DFT results

- the gas-phase protolysis WO2Cl2 + N2H4 → WO2(NH2NH)Cl + HCl: PW6B95-D3(BJ)//ωB97X-D3(BJ) (remark: the same calculation in ωB97M-V missed its lab check on transition metals' reaction enthalpies) ΔH_r(T = 298 K) 8.9 kJ mol⁻¹
- gas-phase reaction W(NtBu)2H(NMe2) → W(NtBu)2 + HNMe2: ωB97M(2)//PBE0-D3(BJ) (remark: not checked against measurements) 298 K reaction enthalpy 332.6 kJ mol⁻¹
- the gas-phase reaction SiH2(NEt2)2 → SiH(NEt2) + HNEt2: PBE0-D3(BJ) (remark: not checked against measurements) 298 K reaction enthalpy 208.2 kJ mol⁻¹, reaction entropy change at 298 K, 1 bar 181 J/(mol K)
- the gas-phase reaction SnMe3(iPr) → SnHMe3 + propene: CCSD(T)//PBE0-D3(BJ) (remark: not checked against measurements) 298 K reaction enthalpy 94.1 kJ mol⁻¹
- protonolysis reaction PtCl2(CO)2 + (CH3)3CNH2 → Pt((CH3)3CNH)Cl(CO)2 + HCl in the gas phase: PW6B95-D3(BJ)//ωB97X-D3(BJ) (remark: the same calculation in ωB97M-V missed its lab check on transition metals' reaction enthalpies) ΔH_r(T = 298 K) 75.8 kJ mol⁻¹
- the gas-phase reaction BCl3 + H2S → BCl2(SH) + HCl: r2SCAN-D4//PBE0-D3(BJ) (remark: not checked against measurements) 298 K reaction enthalpy 5.9 kJ mol⁻¹
- homogeneous gas-phase silylation step RhCl(CO)2 + SiHCl3 → Rh(SiCl3)(CO)2 + HCl: CCSD(T)//ωB97X-D3(BJ) (remark: not checked against measurements) ΔH_r(T = 298 K) 6.3 kJ mol⁻¹
- the gas-phase reaction Al(CH3)3 + cyclo[NHSiH2NHSiH2] → Al(cyclo[NSiH2NHSiH2])(CH3)2 + CH4, second reactant: a molecular model of a silazane ring of two Si; surface modeled: silicon nitride: CCSD(T)//ωB97X-D3(BJ) (remark: not checked against measurements; a structure keeps a stray imaginary mode) ΔH_r(T = 298 K) -127.1 kJ mol⁻¹
- gas-phase reaction Al(C2H5)2Cp → AlH(C2H5)Cp + C2H4: ωB97M-V//PBE0-D3(BJ) (remark: this method missed its lab check) ΔH_r(T = 298 K) 119.2 kJ mol⁻¹
- the gas-phase ligand exchange WCl6 + SiH2Cl2 → WHCl5 + SiHCl3: ωB97M-V//ωB97X-D3(BJ) (remark: not checked against measurements) ΔH_r(T = 298 K) -27.7 kJ mol⁻¹, reaction Gibbs free energy (T = 100 °C, p = 1 bar) -38.3 kJ mol⁻¹, reaction Gibbs free energy (T = 200 °C, p = 1 bar) -41.3 kJ mol⁻¹, reaction Gibbs free energy (T = 300 °C, p = 1 bar) -44.3 kJ mol⁻¹, reaction Gibbs free energy (T = 400 °C, p = 1 bar) -47.3 kJ mol⁻¹
- gas-phase oxidative addition Pt(CH3)2(cod) + Si2H6 → Pt(SiH3)2(CH3)2(cod), cod: 1,5-cyclooctadiene: ωB97M-V//ωB97X-D3(BJ) (remark: this method missed its lab check on transition metals' reaction enthalpies) ΔH_r(T = 298 K) -50.0 kJ mol⁻¹, reaction Gibbs free energy (T = 100 °C, p = 1 bar) 21.3 kJ mol⁻¹, reaction Gibbs free energy (T = 200 °C, p = 1 bar) 40.3 kJ mol⁻¹, reaction Gibbs free energy (T = 300 °C, p = 1 bar) 59.2 kJ mol⁻¹, reaction Gibbs free energy (T = 400 °C, p = 1 bar) 77.9 kJ mol⁻¹
- gas-phase reaction SiBr(CH3)3 → C2H6 + SiBrCH3: r2SCAN-D4//PBE0-D3(BJ) (remark: not checked against measurements) ΔH_r(T = 298 K) 259.3 kJ mol⁻¹
- gas-phase reaction CHCCHCHCCH → CHCCCCCH + H2: r2SCAN+rVV10//PBE0-D3(BJ) (remark: not checked against measurements) ΔH_r(T = 298 K) 150.8 kJ mol⁻¹
- gas-phase reaction Si(tBu)(NMe2)3 → SiH(NMe2)3 + Me2C=CH2: CCSD(T)//PBE0-D3(BJ) (remark: not checked against measurements) 298 K reaction enthalpy 89.7 kJ mol⁻¹
- oxidative addition Ru(C6H6)(g) + NH3(g) → RuH(C6H6)(NH2)(g): r2SCAN-D4//ωB97X-D3(BJ) (ωB97X-V for some structures) (remark: the same calculation in ωB97M-V missed its lab check on transition metals' reaction enthalpies) ΔH_r(T = 298 K) -192.7 kJ mol⁻¹
- bimolecular gas-phase addition step H2 + MoO2I2 → Mo(OH)2I2: PBE0-D3(BJ)//ωB97X-D3(BJ) (remark: not checked against measurements) ΔH_r(T = 298 K) -8.0 kJ mol⁻¹
- gas-phase reaction WF6 + C6H5OH → W(OC6H5)F5 + HF, second reactant: a molecular model of a phenolic hydroxyl; surface modeled: an oxidised carbon mask, or a resist: r2SCAN-D4//ωB97X-D3(BJ) (remark: not checked against measurements) ΔH_r(T = 298 K) -2.7 kJ mol⁻¹
- gas-phase reaction Hf(CH3)2Cp2 → Hf(CH3)2Cp + Cp: r2SCAN+rVV10//PBE0-D3(BJ) (remark: not checked against measurements) ΔH_r(T = 298 K) 420.3 kJ mol⁻¹
- gas-phase reaction AlH2(OtBu) → AlH2(OH) + Me2C=CH2: r2SCAN-D4//PBE0-D3(BJ) (remark: not checked against measurements) 298 K reaction enthalpy 59.4 kJ mol⁻¹
- gas-phase reaction Al(C2H5)2(CH3) → Al(C2H5)(CH3) + C2H5: r2SCAN-D4//PBE0-D3(BJ) (remark: not checked against measurements) ΔH_r(T = 298 K) 290.7 kJ mol⁻¹
- HfF4 + SiH2Cl2 → HfHF3 + SiHCl2F (gas-phase ligand exchange): ωB97M-V//ωB97X-D3(BJ) (remark: not checked against measurements) ΔH_r(T = 298 K) 67.0 kJ mol⁻¹, reaction Gibbs free energy (T = 100 °C, p = 1 bar) 61.3 kJ mol⁻¹, reaction Gibbs free energy (T = 200 °C, p = 1 bar) 59.7 kJ mol⁻¹, reaction Gibbs free energy (T = 300 °C, p = 1 bar) 58.1 kJ mol⁻¹, reaction Gibbs free energy (T = 400 °C, p = 1 bar) 56.5 kJ mol⁻¹
- gas-phase reaction RuBr3 + H2 → RuHBr2 + HBr: r2SCAN-D4//PBE0-D3(BJ) (remark: not checked against measurements) 298 K reaction enthalpy 53.9 kJ mol⁻¹
- gas-phase reaction CH3CH2SH + cyclo[CH2SiH2CH2SiH2] → CH3CH2SSiH2CH2SiH2CH3, second reactant: a molecular model of a carbosilane ring of two Si; surface modeled: a low-k organosilicate: CCSD(T)//ωB97X-D3(BJ) (remark: not checked against measurements) ΔH_r(T = 298 K) -137.3 kJ mol⁻¹
- oxidative addition step Rh(acac)(CO) (g) + HCl (g) → RhH(acac)Cl(CO) (g), acac: acetylacetonate: PBE0-D3(BJ)//ωB97X-D3(BJ) (remark: the same calculation in ωB97M-V missed its lab check on transition metals' reaction enthalpies) ΔH_r(T = 298 K) -120.5 kJ mol⁻¹
- the gas-phase reaction IrF5 → IrF4 + F: r2SCAN-D4//PBE0-D3(BJ) (remark: not checked against measurements) ΔH_r(T = 298 K) 199.6 kJ mol⁻¹
- gas-phase reaction Zr(NEtMe)4 + NH3 → Zr(NH2)(NEtMe)3 + HNEtMe: r2SCAN-D4//PBE0-D3(BJ) (remark: not checked against measurements) 298 K reaction enthalpy 1.6 kJ mol⁻¹
- gas-phase reaction GeH3(OtBu) → GeH3(OH) + Me2C=CH2: ωB97M-V//PBE0-D3(BJ) (remark: not checked against measurements) 298 K reaction enthalpy 59.9 kJ mol⁻¹, reaction free energy at 298 K and 1 bar 8 kJ mol⁻¹, reaction free energy at 500 K and 1 bar -28 kJ mol⁻¹, reaction free energy at 700 K and 1 bar -64 kJ mol⁻¹
- gas-phase reaction SiH3(NMe2) → SiH4 + MeN=CH2: ωB97M(2)//PBE0-D3(BJ) (remark: not checked against measurements) 298 K reaction enthalpy 135.7 kJ mol⁻¹
- gas-phase reaction InCl3 + HF → InFCl2 + HCl: r2SCAN-D4//PBE0-D3(BJ) (remark: not checked against measurements) 298 K reaction enthalpy 50.0 kJ mol⁻¹
- gas-phase reaction P(vinyl)3 → PH(vinyl)2 + C2H2: PBE0-D3(BJ) (remark: not checked against measurements) 298 K reaction enthalpy 188.0 kJ mol⁻¹, reaction entropy change at 298 K, 1 bar 155 J/(mol K)
- gas-phase reaction Ru(dmpd)2 → Ru(CH3C(CH2)CHC(CH2)CH2)(dmpd) + H, dmpd: 2,4-dimethylpentadienyl: optB88-vdW//PBE0-D3(BJ) (remark: not checked against measurements) ΔH_r(T = 298 K) 372.2 kJ mol⁻¹
- the gas-phase reaction PH3 + H2O → PH2(OH) + H2: CCSD(T)//PBE0-D3(BJ) (remark: not checked against measurements) 298 K reaction enthalpy 33.3 kJ mol⁻¹